First-principles data

At the r²SCAN level, orthorhombic TiSi₂ (Cmcm) (C49 structure, axes a < c < b, in shear on (010) along [100], other stresses relaxed) (remark: past the first instability in r2SCAN) shows a stiffness of the softest long-wavelength acoustic wave (at 21% shear strain) of -17.0 GPa.

At the r²SCAN level, cubic GaSb (F-43m) (in tension along [221], other stresses relaxed) shows a stiffness of the softest long-wavelength acoustic wave (at 17.5% tensile strain) of 4.1 GPa.

According to r²SCAN, WC (P-6m2) (WC-type structure, under a constant hydrostatic pressure of 4 GPa, in tension along [2-1-10], other stresses relaxed, stress and strain counted from the hydrostatic state) has a stiffness of the softest long-wavelength acoustic wave (at 20% tensile strain) of 48.1 GPa.

According to r²SCAN, cubic CoAl (Pm-3m) (in tension along [221], other stresses relaxed) (remark: run without spin, though a magnetic state lies lower at the highest stress; past the first instability in r2SCAN) has a stiffness of the softest long-wavelength acoustic wave (at 17.5% tensile strain) of -2.2 GPa and a stiffness of the softest long-wavelength acoustic wave (at 20% tensile strain) of -11.5 GPa.